CdGePAs (I2₁2₁2₁) was studied in r²SCAN, where its bulk elastic modulus equals 68 GPa.
BaAgVTe₃ (P2₁/m) was studied in GGA-PBEsol, where its bulk elastic modulus equals 42 GPa.
Cr₃OsS₄ (P1̄) was studied in GGA-PBEsol, where its bulk elastic modulus equals 180 GPa.
Within MACE-MPA-0 (machine-learned potential), Ca2Pt2SiGe5 (Amm2) is found to have a bulk elastic modulus of 78 GPa.
Within GGA-PBEsol, CaIn₂Bi₂ (P6₃/mmc) is found to have a bulk elastic modulus of 36 GPa.
Within GGA-PBEsol, VPd₂Au (R3m) is found to have a bulk elastic modulus of 194 GPa.
Nb₂PdAl₃ (P6₃/mmc) was studied in GGA-PBEsol, where its bulk elastic modulus equals 168 GPa.
Within GGA-PBEsol, TaNbC (P3m1) is found to have a bulk elastic modulus of 253 GPa.
Within GGA-PBEsol, HfTiInN (P-3m1) is found to have a bulk elastic modulus of 152 GPa.
indium(III) chloride (InCl₃) (C2/m) was studied in BEEF-vdW, where its bulk elastic modulus equals 15 GPa.
Within SevenNet-0 (machine-learned potential), MgRh₂Zn₃ (P2₁/m) is found to have a bulk elastic modulus of 120 GPa.
Within MACE-MPA-0 (machine-learned potential), Fe₆Co (R3̄) is found to have a bulk elastic modulus of 212 GPa.
Within GGA-PBEsol, Nb₂WSiGe₅ (C2) is found to have a bulk elastic modulus of 174 GPa.
CrV₂MoN₄ (P3m1) was studied in r²SCAN, where its bulk elastic modulus equals 360 GPa.
CsRbH2Cl4 (I422) was studied in PET-OMat-S (machine-learned potential), where its bulk elastic modulus equals 11 GPa.
Fr₃CuAg₂Sb₂ (C2/m) was studied in r²SCAN, where its bulk elastic modulus equals 17 GPa.
Sr3AsBi (Pmmn) was studied in PET-MAD-S 1.6 (machine-learned potential), where its bulk elastic modulus equals 32 GPa.
Within GGA-PBEsol, YRhBi₂ (P4/nmm) is found to have a bulk elastic modulus of 76 GPa.
SrPdTe (I4₁md) was studied in GGA-PBEsol, where its bulk elastic modulus equals 63 GPa.
Within GGA-PBEsol, Pd₂NiTe₆ (P3̄1m) is found to have a bulk elastic modulus of 65 GPa.
Within GGA-PBEsol, W₆Mo (Fmmm) is found to have a bulk elastic modulus of 317 GPa.
Within r²SCAN, SnGe₃Se₈ (C2) is found to have a bulk elastic modulus of 18 GPa.
Within PET-OMat-S (machine-learned potential), Co4SiGe3 (Cm) is found to have a bulk elastic modulus of 158 GPa.
Within PET-MAD-S 1.6 (machine-learned potential), TiNbAu (P4/nmm) is found to have a bulk elastic modulus of 136 GPa.
Within PET-OMat-S+D3(BJ) (machine-learned potential), BeHgZnTe₃ (Imm2) is found to have a bulk elastic modulus of 49 GPa.
Zr4Ni4LiAg (P4/m) was studied in SevenNet-l3i5 (machine-learned potential), where its bulk elastic modulus equals 122 GPa.
Y₈C₂SeS₃ (C2/m) was studied in PET-OMAD-S (machine-learned potential), where its bulk elastic modulus equals 74 GPa.
Within SevenNet-0 (machine-learned potential), Mg5CdSSe5 (P31m) is found to have a bulk elastic modulus of 46 GPa.
Within PET-OMat-S (machine-learned potential), Zr₃InB (Pm3̄m) is found to have a bulk elastic modulus of 111 GPa.
Within GGA-PBEsol, SrYAgSSe₂ (Cmcm) is found to have a bulk elastic modulus of 56 GPa.
La₂Ni (C2/m) was studied in r²SCAN (remark: doubtful: it relaxed to a cell whose proportions differ from the given one's by over 8%), where its bulk elastic modulus equals 30 GPa.
VRu₃Te₆ (R3̄) was studied in PET-OMat-S (machine-learned potential), where its bulk elastic modulus equals 78 GPa.